Computed values

An In atom (with a share of the trapped electrons; neighbours O at 2.15, 2.18, 2.19, 2.22 and 2.33 Å; nearest metal Ga at 3.06 Å; 2.11 Å from the defect) at an O vacancy (charge 0; the missing O was bonded to 2 In and 2 Zn; nearest metals Zn at 1.6 Å, Zn at 1.9 Å, In at 2.1 Å, In at 2.5 Å and Ga at 3.4 Å) in amorphous In-Ga-Zn oxide (In:Ga:Zn = 2:1:1) was studied in LAK on r2SCAN geometries (remark: such values missed their lab check, which had only other elements; a learned potential made the glass; the sign means little, as η is near 1), where its ¹¹⁵In quadrupolar coupling constant C_Q equals 175 MHz and its quadrupole asymmetry parameter η equals 0.95.
An O atom (bonded to P, and to Si of the surface) of intact adsorbed BuPO3H2 on surface of dried amorphous SiO$_2$, with exposed Si atoms under strain and 1.4 free OH per square nanometre (coverage 0.69 × 10¹⁴ cm⁻²) was studied in r2SCAN on r2SCAN+rVV10 geometries (remark: one small patch, and a learned potential made the glass; the surface is metastable, as it has a lower form; at best metastable, as a reacted form is lower), where its Bader effective charge of oxygen in the ground state equals -1.56 e, its net Bader charge of the core-ionized oxygen atom, core-hole charge included equals -0.88 e and its increase in the adsorbate's Bader electron population with the core hole (an overestimate of the charge transfer) equals 0.15.
Within r2SCAN+rVV10, a-TiO$_2$(101) (a = anatase), initially bare, with 0.9 O per nm² each replaced by 2 Cl (A = 1.16 nm² per surface cell) is found to have a ΔV$_{vac}$ relative to the unmodified surface, referenced to the bulk-like potential in the slab interior of 0.46 eV.
Interstitial O in LuAl$_2$ (No. 227) was studied in DFT (r2SCAN), where its point-defect relaxation volume from a 192-site supercell calculation equals 7.8 Å3, its distance from the point-defect atom to the closest aluminum atom equals 1.84 Å and its Bader charge of the O defect atom equals -1.73 e.